Calculated properties

ordered In$_{0.5}$Al$_{0.5}$N in No. 187 | PET-OMAD-S+D3(BJ) (machine-learned potential) | formation energy: -0.47 eV/atom
ordered Ge$_{0.25}$Sn$_{0.75}$O$_2$ in No. 12, on the lattice of HfSn3O8 | GGA-PBEsol | mean distance to the nearest neighbour: 2.014 Å | mean distance from the Ge site to its 6 nearest neighbours: 1.974 Å
ordered In$_{0.5}$Al$_{0.5}$Bi in No. 25, on the lattice of InAlSb2 | RPBE | density of states within about 0.2 eV of the Fermi level: 0.432 states/eV per atom | mean Fermi velocity: 9.540 10⁵ m/s
potassium bismuth telluride KBiTe$_2$ in No. 166, +0.8% biaxial strain in the (0001) plane | GGA-PBE (remark: doubtful) | hole mass (harmonic mean over directions): 1.037 m_e
ordered Al$_{0.75}$In$_{0.25}$N in No. 215, at 3 GPa | PET-MAD-S 1.6 (machine-learned potential) (remark: without LO-TO splitting) | highest zone-center phonon frequency: 716 cm-1
ordered Ge$_{0.25}$Si$_{0.75}$O$_2$ in No. 65 | PET-MAD-S 1.6 (machine-learned potential) | volume: 8.2 Å³/atom
SnSi$_5$Ge$_6$ in No. 8 | GFN1-xTB (tight binding) (remark: doubtful: the gap is so narrow that the bands may be inverted) | mean electron effective mass: 0.31 m_e
AlB$_7$As$_8$ in No. 25 | r²SCAN+D3(BJ) | formation energy: 0.36 eV/atom
molybdenum selenide MoSe$_2$, 2D form | rSCAN | electron affinity: 4.08 eV
MgMnGe2N4 in Cm | DFT-LDA (remark: not the ground state) | density of states at the Fermi level: 0.144 states/eV per atom | spin polarisation near the Fermi level: 47.26 % | largest spin moment on one atom: 4.359 μB
yttrium indium gallium oxide YInGa$_2$O$_6$ in No. 8 | GGA-PBE | mean distance from the Y site to its 6 nearest neighbours: 2.290 Å
potassium cobalt zirconium fluoride KCoZrF$_7$ in No. 63 | r²SCAN | net magnetic moment: 0.30 μB/atom
TiPb2S6 in P-3m1, -0.75% biaxial strain in the (0001) plane | PBE+D3(BJ) | energy relative to the unstrained cell: 0.937 meV/atom | mean in-plane stress, positive in tension: -0.896 GPa
Ta3Nb2C5 in C2/m | MACE-MPA-0 (machine-learned potential) | shear modulus (Hill average): 202.5 GPa | Young's modulus (Hill average): 512.3 GPa | Poisson's ratio (Hill average): 0.265 | longitudinal speed of sound in a polycrystal: 7.391 km/s | transverse speed of sound in a polycrystal: 4.179 km/s | elastic Debye temperature: 616.7 K
MgZn2O3 in Cmc21, +1.5% biaxial strain in the (001) plane | rigid-ion Morse (force field) | volume: 11.8 Å³/atom
Ge3Si3N8 in R3 | PET-OMAD-S (machine-learned potential) | shear modulus (Hill average): 115.4 GPa | Young's modulus (Hill average): 295.3 GPa | elastic constant C11: 410.1 GPa | elastic constant C12: 143.4 GPa | elastic constant C13: 114.9 GPa | elastic constant C33: 444.3 GPa
barium aluminum zirconium oxide BaAl$_2$ZrO$_6$ in No. 155 | GGA-PBEsol | mean electron effective mass: 1.00 m_e
ordered K$_{0.5}$Na$_{0.5}$SbO$_3$ in No. 146 | SevenNet-0 (machine-learned potential) | bulk modulus: 38 GPa
lithium sulfide Li$_2$S in No. 225, on the lattice of Li2Se | GGA-PBE | bulk modulus: 21 GPa; vs experiment: unstrained Li2S (Fm-3m): bulk modulus = 52 GPa
Sr$_6$CN$_2$Te in No. 123, at 3 GPa | GGA-PBE (remark: doubtful: the gap is so narrow that the bands may be crossed or inverted) | calculated band gap: 0.12 eV
lithium niobium oxide Li$_4$NbO$_4$ in No. 87, +3% uniaxial strain along [100] | PET-MAD-S 1.6 (machine-learned potential) | volume: 10.7 Å³/atom
sodium lanthanum lead oxide NaLaPb$_2$O$_6$ in No. 123 | GGA-PBEsol | shear modulus (Hill average): 48.31 GPa | Young's modulus (Hill average): 127.7 GPa | elastic constant C11: 218.0 GPa | elastic constant C12: 61.09 GPa | elastic constant C13: 74.45 GPa | elastic constant C33: 216.2 GPa
AlInNSb in No. 160 | GGA-PBEsol (remark: without LO-TO splitting) | highest zone-center phonon frequency: 668 cm-1
LaNiZn2 in Cmmm, +2.4% uniaxial strain along [010] | GGA-PBEsol (remark: doubtful) | energy relative to the unstrained cell: 2.383 meV/atom